Computed values

Sr₂BiV₃O₁₁ [P1̄], Li_Sr, 2i site at (0.16, 0.61, 0.86), under the growth conditions most favorable for the defect / r2SCAN with HSE06 band edges (remark: further charges may be stable) / defect formation energy at mid-gap 0.65 eV
zinc-blende silicon carbide, Zn_Si / HSE06 hybrid DFT / E_ZPL (hole capture, initial charge -2) 1.38 eV / lattice reorganization energy λ (h⁺ capture, initial q = -2) 0.30 eV / mean phonon energy ħω for hole capture at q = -2 65 meV / lower bound on the Huang–Rhys factor S for hole capture in charge state -2 4.7 / classical barrier ΔEb for non-radiative hole capture in the -2 charge state 0.95 eV / emission maximum assuming radiative hole capture by a center of charge -2 1.07 eV
C₂₀H₂₄N₂O₁₄Rb₂(010) [P1̄], H-terminated, with 2 H beneath / r2SCAN+rVV10 / H surface-atom displacement along the outward normal, referenced to the slab center 0.50 Å
MgBeS₂ [I4̄2d], Vac_Mg, at the chemical potential limit most favorable to the defect / r2SCAN with HSE06 band edges / defect formation energy at mid-gap 1.43 eV
MgBe₂N₂(101̄1) [P3̄m1], Be-terminated, with N beneath, from the bulk band edges / r2SCAN meta-GGA / IP 4.05 eV
SrGa₂As₂ [P2/m], Hᵢ / r2SCAN with HSE06 band edges / (+1/-1) thermodynamic transition level above the valence band edge 0.20 eV / (+1/-1) thermodynamic transition level below the conduction band edge 0.62 eV
ZnInGaO₄ (indium gallium zinc oxide) [R3m], Bi_In / r2SCAN with HSE06 band edges (remark: further charges may be stable) / zero-phonon line for electron capture in charge state +2 1.59 eV / structural relaxation energy after a defect of charge +2 captures an electron 0.90 eV / average vibrational quantum for electron capture by a centre of charge +2 61 meV / lower bound on the HR factor for electron capture at charge +2 14.6 / classical barrier height Eb for radiationless electron capture at defect charge +2 0.13 eV / Eem (radiative e⁻ capture, initial charge +2) 0.69 eV
ordered Hf₀.₇₅Ti₀.₂₅O₂(102̄) [P1̄], terminated by 5 O, with Hf₂O beneath / r2SCAN meta-GGA / O surface-atom displacement along the outward normal, referenced to the slab center -0.09 Å
Y₃SbTe₂(010) [Immm], Y₃SbTe₂-terminated, with Y₃SbTe₂ beneath / r2SCAN+rVV10 / Y surface-atom displacement along the outward normal, referenced to the slab center -0.20 Å / Sb surface-atom displacement along the outward normal, referenced to the slab center 0.19 Å / Te surface-atom displacement along the outward normal, referenced to the slab center 0.28 Å
La2Pd4GaSi3 [P-4m2], (100) surface, ending in LaPd2Si2 over LaPd2GaSi and, on the other side, ending in LaPd2GaSi over LaPd2Si2 / r2SCAN meta-GGA / mean surface energy γ 1.29 J m⁻² / isotropic part of the mean tensile surface stress 1.9 N/m
Cu2NiSiO5 [C2/m], (11-1) surface, ending in Cu over O, from the bulk band edges / HSE06 hybrid DFT / electron affinity (EA) 3.93 eV
Cu3VSe4 [P-43m], Se vacancy / r2SCAN with HSE06 band edges (remark: further charges may be stable) / PL FWHM (300 K, electron capture, initial charge +1) 0.25 eV
Y₄Hf₃O₁₂ [P1̄], Hᵢ, at the chemical potential limit most favorable to the defect / r2SCAN with HSE06 band edges / formation energy at the VBM for charge state +1 -1.94 eV / formation energy at the VBM for charge state -1 5.06 eV
ordered Cd₀.₂Zn₀.₈Se [R3m], Li_Cd, at the chemical potential limit most favorable to the defect / r2SCAN with HSE06 band edges (remark: further charges may be stable) / formation energy at the VBM for charge state 0 0.49 eV / formation energy at the VBM for charge state -1 0.77 eV
ilmenite magnesium titanate, Oᵢ / HSE06 hybrid DFT / (+3/+2) thermodynamic transition level above the valence band edge 0.78 eV / (+3/+2) thermodynamic transition level below the conduction band edge 4.53 eV / (+2/+1) thermodynamic transition level above the valence band edge 1.06 eV / (+2/+1) thermodynamic transition level below the conduction band edge 4.25 eV / (+1/0) thermodynamic transition level above the valence band edge 1.26 eV / (+1/0) thermodynamic transition level below the conduction band edge 4.05 eV
HgCd₂O₃ [R3̄m], N_O, 6c site (0, 0, 0.07) / HSE06 hybrid DFT (remark: further charges may be stable) / (+1/0) thermodynamic transition level above the valence band edge 0.40 eV / (+1/0) thermodynamic transition level below the conduction band edge 0.91 eV
HfZrO4 [Pc], Ga on Hf's site next to Mg on Hf's site, an ordered alloy / HSE06 hybrid DFT (remark: some electrons of Ga_Hf–Mg_Hf(-5) may be the host's own; Ga_Hf–Mg_Hf(-5) may not be converged; the host may rearrange around Ga_Hf–Mg_Hf(-5)) / μ_spin(q = -5) 0 μB
BiInS [C2/m] / r2SCAN+rVV10 / E_f -0.43 eV atom⁻¹
C₂₄H₂₀BNa (sodium tetraphenylborate) [I4̄2m], (100) slab, terminated by 2 H, with 2 H, 2 C, 2 H, 2 C, 2 C and 2 C beneath, from the bulk band edges / r2SCAN+rVV10 / electron affinity (EA) 1.53 eV
C₁₂H₂₄MgO₂(001) [P1̄], H₂C-terminated, with 3 H beneath, from the bulk band edges / r2SCAN+rVV10 / electron affinity (EA) 0.16 eV
K₃Al₂As₃ [P2₁/m], Vac_As, Wyckoff position 2e (0.67, 0.25, 0.26), at the chemical potential limit most favorable to the defect / r2SCAN+rVV10 with HSE06 band edges / defect formation energy at mid-gap 0.90 eV
HoPdAs(100) [Pnma], Ho-terminated, with Pd beneath / r2SCAN meta-GGA / work function Φ 2.65 eV
BaHfF₆ (barium hexafluorohafnate) [Cmme], Hfᵢ / r2SCAN with HSE06 band edges (remark: further charges may be stable) / E_ZPL (hole capture, initial charge +3) 5.62 eV / lattice reorganization energy λ (h⁺ capture, initial q = +3) 1.82 eV / mean phonon energy ħω for hole capture at q = +3 49 meV / lower bound on the Huang–Rhys factor S for hole capture in charge state +3 37.1 / classical barrier ΔEb for non-radiative hole capture in the +3 charge state 1.98 eV / emission maximum assuming radiative hole capture by a center of charge +3 3.80 eV
wurtzite cadmium selenide [P6₃mc], Ta_Cd / r2SCAN+rVV10 with HSE06 band edges (remark: further charges may be stable) / (+3/+2) thermodynamic transition level above the valence band edge 0.64 eV / (+3/+2) thermodynamic transition level below the conduction band edge 0.94 eV / (+2/+1) thermodynamic transition level above the valence band edge 1.04 eV / (+2/+1) thermodynamic transition level below the conduction band edge 0.55 eV
thallium(I) nitrate-III(100), terminated by 2 O, with N beneath / r2SCAN meta-GGA / occupied surface-state level above the bulk VBM 0.22 eV / isotropic surface stress f (tensile positive) 0.3 N/m
HoRh₂Si₂(101) [I4/mmm], terminated by half a plane of Ho, with Rh beneath / r2SCAN meta-GGA / work function Φ 3.57 eV
Lu₅Ru₂O₁₂(001) [C2/m], terminated by half a plane of Ru, with 2 O beneath, from the bulk band edges / r2SCAN meta-GGA / electron affinity (EA) 5.43 eV
FeTi₂(PO₄)₃(101̄4) [R3̄c], O-terminated, with TiO beneath / r2SCAN meta-GGA / surface energy γ 0.58 J m⁻²
YAg₂Zn₃(101̄1) [P6/mmm], terminated by half a plane of Ag, with Zn beneath and, on the other side, terminated by half a plane of Ag, with YZn₂ beneath / r2SCAN meta-GGA / mean surface energy γ 1.27 J m⁻² / isotropic part of the mean tensile surface stress 0.5 N/m
Mg₅(BO₃)₃F [Pnma], Si_B, 8d (0.07, 0.58, 0.04), at the defect's most favourable chemical potentials / r2SCAN with HSE06 band edges / defect formation energy at mid-gap 0.74 eV
CaGe₂O₅(010) [Pbam], terminated by half a plane of Ge₂O₂, with O beneath, from the bulk band edges / HSE06 hybrid DFT / electron affinity (EA) 4.31 eV
ZnO (zinc oxide), N_O-Li_Zn / HSE06 hybrid DFT (remark: the host may rearrange around Li_Zn–N_O(+4); shallow levels aren't counted) / highest stable charge state 4 e